DFT results

Si2Cl6 adsorbed on Si-terminated tetragonal MoSi2(112) precovered with 2.4 (CH3)3CN per nm², 1.65 nm² cell; RPBE//rev-vdW-DF2 (remark: the same calculation in rev-vdW-DF2 missed its lab check on clean surfaces); adsorption energy E$_{ads}$ (negative = bound) 0.38 eV
SiH2I2 adsorbed on Si-terminated NbSi2(10-12) precovered with 3.9 N(CH3)2 per nm², 1.53 nm² cell; r²SCAN+rVV10//rev-vdW-DF2 (remark: the same calculation in rev-vdW-DF2 missed its lab check on clean surfaces; an adsorbed state may be short-lived; it may split as it lands); adsorption energy E$_{ads}$ (negative = bound) -0.39 eV
HCl adsorbed on Ni-precovered (15.6 nm⁻²) Si-terminated NiSi$_2$(111), 1.15 nm² cell; RPBE//rev-vdW-DF2 (remark: the same calculation in rev-vdW-DF2 missed its lab check on clean surfaces); adsorption energy E$_{ads}$ (negative = bound) 0.00 eV
adsorbed CH$_3$ on the Ni-terminated δ-phase Ni$_2$Si(100) slab (lattice parameters b < a < c) with a preadsorbed PF$_3$ coverage of 2.9 nm⁻², 1.05 nm² cell; rev-vdW-DF2 (remark: this method missed its lab check on clean surfaces); adsorption energy E$_{ads}$ (negative = bound) -2.29 eV; change in adsorption energy relative to the clean surface (positive = weaker binding) -0.11 eV
Al-precovered Mo(110) (14.3 Al per nm²) with adsorbed MoOF$_4$, 1.12 nm² cell; RPBE//rev-vdW-DF2 (remark: the same calculation in rev-vdW-DF2 missed its lab check on clean surfaces; an adsorbed state may be short-lived; it may split as it lands); adsorption energy E$_{ads}$ (negative = bound) -1.93 eV; change in adsorption energy relative to the clean surface (positive = weaker binding) 0.08 eV
Ni(CH$_2$CHCH$_2$)$_2$ on Al/Ni-terminated NiAl(110) with 22.4 preadsorbed Ni atoms per nm², 0.94 nm² cell; rev-vdW-DF2 (remark: this method missed its lab check on clean surfaces; the surface itself rearranges; the layer rearranges into a higher form than its reference, and a lower one may exist; an adsorbed state may be short-lived); adsorption energy E$_{ads}$ (negative = bound) -3.37 eV
HfCp(NMe2)3 adsorbed on bare GaN(10-10), coverage 0.55 per nm², intact; RPBE-D3//r²SCAN+rVV10 (remark: not checked against measurements; partly dissociated, with a bond stretched by over 18%; at best metastable, as a reacted form is lower in r2SCAN+rVV10); adsorption energy (negative if bound) -3.11 eV
cyclo[CH2CH2CH2CH2CH2CH2CHCH] adsorbed on Al/Cu-terminated η2-CuAl(001) (axes b < c < a); optB88-vdW//rev-vdW-DF2 (remark: the same calculation in rev-vdW-DF2 missed its lab check); adsorption energy E$_{ads}$ (negative = bound) -1.53 eV; formation energy referenced to gas-phase CH$_4$ and H$_2$ 5.29 eV